Simulation summary

We ran r2SCAN meta-GGA on InTi₅N₄ [P6₃/mmc] and found that its shear modulus is 141 GPa and its Young's modulus is 347 GPa. We ran r2SCAN meta-GGA on Nb₃MoN₄ [P6̄m2] and found that its shear modulus is 220 GPa and its Young's modulus is 543 GPa. We ran r²SCAN+U on Na3SrFe2(PO4)3 [C2/c] and found that its formation energy is -2.5 eV/atom. When CsCuO₂ [Cmcm] (temperature: 600, bands: hse06, carriers: holes, doping: 19) is calculated with strained cells' levels (r²SCAN, without spin-orbit coupling), the holes' deformation potential is 1.1 eV. We ran Boltzmann equation in the hybrid HSE06 on AlV₃O₆F₂ [Pmm2] (temperature: 300) and found that its mean width of the phonons, as a share of their frequency, in HSE06 at 300 K is 1.1 % and its share of the lattice thermal conductivity that is tunnelling between modes at 300 K by the Boltzmann equation in HSE06 is 2.28 %. We ran r2SCAN meta-GGA on YZr₄N₆ [Cmcm] and found that its magnetic moment is 0.0 μB/atom. When Ge3P4 [P-43m] is calculated with DD-RSH-CAM with spin-orbit coupling, the calculated band gap is 0.7 eV. We ran r²SCAN+rVV10 on LiThSb₂(105) [I4/mmm] and found that its work function is 3.6 eV. We ran r2SCAN meta-GGA on K₂ZnGeS₄(101̄) [C2/c] and found that its surface energy is 0.1 J/m2. When Y₇In₂CN₄(101̄2) [P3̄m1] is calculated with r2SCAN meta-GGA, the surface energy is 1.1 J/m2. When LiFe₂CrV₂O₈ [C222₁] is calculated with r²SCAN+U, the density is 4.62 g/cm³ and the energy above competing phases is 0 meV/atom. We ran r2SCAN meta-GGA on Mn₇Co(321) [Im3̄m] and found that its surface energy is 1.8 J/m2.